DFT results

ZnInSnCl5 in No. 15 was studied in r2SCAN+rVV10, where its E_f equals -1.19 eV per atom.
NpBPO in No. 26 was studied in DFT (r2SCAN), where its dNN(B–O) equals 1.37 angstrom, its dNN(B–P) equals 1.96 angstrom and its dNN(Np–O) equals 2.35 angstrom.
CuZn11Mo12O48 in No. 1 was studied in r2SCAN+U, where its average QTAIM charge of Cu equals 1.32 e, its average QTAIM charge of Zn equals 1.47 e, its average QTAIM charge of Mo equals 2.79 e and its average QTAIM charge of O equals -1.06 e.
Tl4Nb2S11 in No. 2 was studied in r2SCAN+rVV10, where its shear modulus G equals 7.5 GPa, its Young's modulus equals 20.2 GPa, its Poisson's ratio equals 0.35, its mass density equals 5.22 g/cm3, its bulk modulus −V(∂P/∂V) equals 22.5 GPa and its universal elastic anisotropy (AU) equals 3.0.
Within hybrid DFT (HSE06), KTiHF6 in No. 1 is found to have a calculated smallest direct gap of 7.15 eV and a calculated band gap in the presence of spin-orbit coupling of 7.14 eV.
Within DFT (r2SCAN), NbRuPd in Cmcm is found to have a L* (CIELAB colour) of 83, a redness (a*) of -1, a b* (CIELAB color) of 0.00 and a CIELAB chroma C* of 1.
Sc3Zr2Zn3 in No. 71 was studied in DFT (r2SCAN), where its Bader volume averaged over Sc sites equals 12.7 Å^3, its Bader volume averaged over Zr sites equals 23.5 Å^3 and its Bader volume averaged over Zn sites equals 24.4 Å^3.
Within hybrid DFT (HSE06), Nb3Te2 in No. 11 is found to have a calculated band gap of 0.00 eV.